Computed values

* trigonal SrMg₂As₂ (P3̄m1), La dopant on a Sr site (La(Sr)): r²SCAN+rVV10 with HSE06 band edges (remark: further charges may be stable) (+1/0) thermodynamic transition level above the valence band edge 1.92 eV, (+1/0) thermodynamic transition level below the conduction band edge 0.03 eV
* defect chalcopyrite ZnGa₂Te₄, Cr dopant on a Zn site (Cr(Zn)): HSE06 (+1/0) thermodynamic transition level above the valence band edge 0.05 eV, (+1/0) thermodynamic transition level below the conduction band edge 1.75 eV, (0/-1) thermodynamic transition level above the valence band edge 1.02 eV, (0/-1) thermodynamic transition level below the conduction band edge 0.78 eV
* trigonal Li₃HoSb₂ (P3̄m1), antisite Li on the Ho sublattice (Li(Ho)): r²SCAN with HSE06 band edges (remark: further charges may be stable; 4f levels left out) (0/-1) thermodynamic transition level above the valence band edge 0.01 eV, (0/-1) thermodynamic transition level below the conduction band edge 0.13 eV, (-1/-2) thermodynamic transition level above the valence band edge 0.02 eV, (-1/-2) thermodynamic transition level below the conduction band edge 0.12 eV
* ScPSe3S (P-1), F on S's site: r²SCAN+rVV10 with HSE06 band edges (0/-1) thermodynamic transition level above the valence band edge 1.04 eV, (0/-1) thermodynamic transition level below the conduction band edge 0.96 eV
* cubic BiRhS (P2₁3), Br dopant on a S site (Br(S)): r²SCAN with HSE06 band edges (remark: further charges may be stable) (+1/0) thermodynamic transition level above the valence band edge 0.93 eV, (+1/0) thermodynamic transition level below the conduction band edge 0.01 eV
* ZnRh2O4 (Fd-3m), O vacancy: HSE06 (0/-1) thermodynamic transition level above the valence band edge 2.39 eV, (0/-1) thermodynamic transition level below the conduction band edge 0.51 eV, (-1/-2) thermodynamic transition level above the valence band edge 2.63 eV, (-1/-2) thermodynamic transition level below the conduction band edge 0.28 eV
* monoclinic PtI₃ (C2/c), Te dopant on an I site (Te(I)), Wyckoff site 8f, x = 0.14, y = 0.1, z = 0.12: HSE06 (+1/0) thermodynamic transition level above the valence band edge 0.23 eV, (+1/0) thermodynamic transition level below the conduction band edge 0.78 eV, (0/-1) thermodynamic transition level above the valence band edge 0.82 eV, (0/-1) thermodynamic transition level below the conduction band edge 0.18 eV
* rhombohedral Ba₂Zr₇O₁₆ (R3̄), Mn dopant on a Zr site (Mn(Zr)), crystallographic site 3a located at 0, 0, 0: r²SCAN with HSE06 band edges (0/-1) thermodynamic transition level above the valence band edge 2.94 eV, (0/-1) thermodynamic transition level below the conduction band edge 2.48 eV, (-1/-2) thermodynamic transition level above the valence band edge 3.44 eV, (-1/-2) thermodynamic transition level below the conduction band edge 1.99 eV